DFT results

| Crystal | Symmetry | Theory | Result | experimental value |
|---|---|---|---|---|
| trigonal W$_{35}$C$_{37}$ | P3m1, No. 156 | r2SCAN | D$_{calc}$ 15.26 g/cm^3; formation energy with respect to competing phases 104 meV/atom; E$_{coh}$ per atom 7.85 eV per atom; electronic density of states at the Fermi level N(E$_F$) 0.11 per eV per atom | - |
| LiGeO2F | Pm | r2SCAN+rVV10 | D$_{calc}$ 4.95 g/cm^3; E$_{coh}$ per atom 4.83 eV per atom | - |
| MgSi4C4O | P3m1 | r2SCAN+rVV10 | D$_{calc}$ 3.26 g/cm^3; E$_{coh}$ per atom 6.29 eV per atom | - |
| monoclinic NaCa$_3$Mn$_8$O$_{16}$ | Pm, No. 6 | r2SCAN+U | D$_{calc}$ 4.66 g/cm^3; formation energy with respect to competing phases 50 meV/atom; electronic density of states at the Fermi level N(E$_F$) 0.11 per eV per atom | - |
| tetragonal Ca$_7$ZnO$_8$ | P4/mmm, No. 123 | HSEsol | D$_{calc}$ 3.80 g/cm^3; formation energy with respect to competing phases 47 meV/atom | - |
| tetragonal Ni$_4$RuBe$_4$Te | P4/nmm, No. 129 | r2SCAN | D$_{calc}$ 7.02 g/cm^3; formation energy with respect to competing phases 104 meV/atom; E$_{coh}$ per atom 4.56 eV per atom; electronic density of states at the Fermi level N(E$_F$) 0.51 per eV per atom | - |
| TiNi14Al | P4/mmm | r2SCAN | D$_{calc}$ 8.56 g/cm^3; formation energy with respect to competing phases 42 meV/atom; E$_{coh}$ per atom 4.77 eV per atom; electronic density of states at the Fermi level N(E$_F$) 0.99 per eV per atom | - |
| orthorhombic NaSr$_4$Ir$_{12}$B$_{12}$ | F222, No. 22 | r2SCAN | D$_{calc}$ 10.45 g/cm^3; formation energy with respect to competing phases 33 meV/atom; E$_{coh}$ per atom 6.37 eV per atom; electronic density of states at the Fermi level N(E$_F$) 0.19 per eV per atom | - |
| Mg3TeO6 | Ia-3 | r2SCAN | D$_{calc}$ 4.53 g/cm^3; formation energy with respect to competing phases 28 meV/atom; E$_{coh}$ per atom 4.75 eV per atom | Mg3TeO6 (R-3): density 4.45 g/cm³ (single crystal, X-ray density, X-ray diffraction) |
| CaAuC4 | Pmma | r2SCAN | D$_{calc}$ 5.65 g/cm^3; formation energy with respect to competing phases 69 meV/atom; E$_{coh}$ per atom 6.21 eV per atom; electronic density of states at the Fermi level N(E$_F$) 0.25 per eV per atom | - |
| rhombohedral ordered SnSe$_{0.75}$S$_{1.25}$ | R3m, No. 160 | r2SCAN | D$_{calc}$ 4.82 g/cm^3; formation energy with respect to competing phases 9 meV/atom; E$_{coh}$ per atom 3.41 eV per atom | - |
| BaSr2Fe2N4 | Immm | r2SCAN | D$_{calc}$ 4.73 g/cm^3; formation energy with respect to competing phases 31 meV/atom; E$_{coh}$ per atom 4.45 eV per atom | - |
| monoclinic Cu$_2$Ta$_4$O$_{11}$ | P2$_1$/c, No. 14 | r2SCAN | D$_{calc}$ 8.19 g/cm^3; formation energy with respect to competing phases 32 meV/atom; E$_{coh}$ per atom 6.77 eV per atom | - |
| monoclinic Tl$_2$Ca$_{11}$Co$_3$(SeO$_3$)$_{16}$ | C2, No. 5 | r2SCAN+U | D$_{calc}$ 3.79 g/cm^3; formation energy with respect to competing phases 23 meV/atom | - |
| hexagonal TiBeC | P6$_3$/mmc, No. 194 | r2SCAN | D$_{calc}$ 4.42 g/cm^3; formation energy with respect to competing phases 42 meV/atom; E$_{coh}$ per atom 6.00 eV per atom; electronic density of states at the Fermi level N(E$_F$) 0.14 per eV per atom | - |
| triclinic Ba$_{24}$In$_{16}$P$_{31}$Cl | P1, No. 1 | r2SCAN | D$_{calc}$ 4.62 g/cm^3; formation energy with respect to competing phases 18 meV/atom; E$_{coh}$ per atom 3.73 eV per atom | - |
| SrLaAlO4 | Cmcm | r2SCAN | D$_{calc}$ 5.94 g/cm^3; formation energy with respect to competing phases 8 meV/atom; E$_{coh}$ per atom 6.40 eV per atom | SrLaAlO4 (tetragonal, I4/mmm): density 5.93 g/cm³ |
| tetragonal Ta$_4$MnSi$_2$P | I4/mcm, No. 140 | r2SCAN | D$_{calc}$ 12.14 g/cm^3; E$_{coh}$ per atom 6.62 eV per atom; electronic density of states at the Fermi level N(E$_F$) 0.459 per eV per atom | - |
| tetragonal K$_4$MgSi$_2$Se$_2$ | P-42m, No. 111 | r2SCAN+rVV10 | D$_{calc}$ 2.47 g/cm^3; formation energy with respect to competing phases 172 meV/atom; E$_{coh}$ per atom 3.02 eV per atom | - |
| tetragonal Ba$_4$Nd$_4$Cd$_4$OF | I-4, No. 82 | r2SCAN+rVV10 | D$_{calc}$ 5.85 g/cm^3; formation energy with respect to competing phases 85 meV/atom; electronic density of states at the Fermi level N(E$_F$) 0.79 per eV per atom | - |
| Ti3P-type Nb$_3$Si | - | r2SCAN | D$_{calc}$ 7.49 g/cm^3; formation energy with respect to competing phases 11 meV/atom; E$_{coh}$ per atom 6.47 eV per atom; electronic density of states at the Fermi level N(E$_F$) 0.60 per eV per atom | density 7.53 g/cm³ (Ti3P type) |
| tetragonal Ba$_3$AgCdS$_3$F$_3$ | P-4m2, No. 115 | r2SCAN | D$_{calc}$ 5.26 g/cm^3; formation energy with respect to competing phases 12 meV/atom; E$_{coh}$ per atom 4.51 eV per atom | - |
| cubic Tb$_7$BiO$_{12}$ | Pa-3, No. 205 | HSE06 | D$_{calc}$ 8.16 g/cm^3; formation energy with respect to competing phases 20 meV/atom | - |
| tetragonal Cu$_2$Si$_2$O$_5$ | I422, No. 97 | r2SCAN+U+rVV10 | D$_{calc}$ 3.08 g/cm^3; formation energy with respect to competing phases 108 meV/atom | - |
| rhombohedral LaHfN$_2$ | R-3m, No. 166 | r2SCAN | D$_{calc}$ 10.04 g/cm^3; formation energy with respect to competing phases -13 meV/atom; E$_{coh}$ per atom 6.77 eV per atom; electronic density of states at the Fermi level N(E$_F$) 0.27 per eV per atom | - |
| monoclinic Ca$_2$BN$_2$H | P2$_1$/m, No. 11 | r2SCAN | D$_{calc}$ 2.55 g/cm^3; formation energy with respect to competing phases 89 meV/atom; E$_{coh}$ per atom 4.83 eV per atom | Ca2BN2H (orthorhombic, Pnma): density 2.365 g/cm³ (calculated from X-ray cell) |
| rhombohedral Pb$_4$PtIr$_3$O$_{14}$ | R-3m, No. 166 | PBEsol | D$_{calc}$ 11.17 g/cm^3; formation energy with respect to competing phases -6 meV/atom; electronic density of states at the Fermi level N(E$_F$) 0.31 per eV per atom | - |
| hexagonal CsY$_2$Te$_3$ | P6$_3$/mmc, No. 194 | r2SCAN+rVV10 | D$_{calc}$ 5.47 g/cm^3; E$_{coh}$ per atom 4.46 eV per atom; electronic density of states at the Fermi level N(E$_F$) 0.281 per eV per atom | - |
| monoclinic CuSi$_2$O$_5$ | P2/m, No. 10 | r2SCAN+U+rVV10 | D$_{calc}$ 3.63 g/cm^3; formation energy with respect to competing phases 61 meV/atom | - |
| WRe4C3 | P-6m2 | r2SCAN | D$_{calc}$ 17.81 g/cm^3; formation energy with respect to competing phases 10 meV/atom; E$_{coh}$ per atom 7.72 eV per atom; electronic density of states at the Fermi level N(E$_F$) 0.21 per eV per atom | - |
| tetragonal Li$_2$LaBC$_2$ | I4/mmm, No. 139 | r2SCAN | D$_{calc}$ 4.07 g/cm^3; formation energy with respect to competing phases 104 meV/atom; E$_{coh}$ per atom 4.97 eV per atom; electronic density of states at the Fermi level N(E$_F$) 0.13 per eV per atom | - |
| trigonal TaNb$_8$C$_3$P$_5$SBr | P3m1, No. 156 | r2SCAN+D4 | D$_{calc}$ 7.08 g/cm^3; formation energy with respect to competing phases 38 meV/atom; electronic density of states at the Fermi level N(E$_F$) 0.30 per eV per atom | - |